When CaGaAlSe4 [P4/nbm] (at 600 K) is calculated with r²SCAN+rVV10, the median mean free path of heat-carrying phonons is 10 nm, the median v_g of heat-carrying phonons is 2.3 km/s and the median relaxation time τ of the heat carriers is 4.0 ps.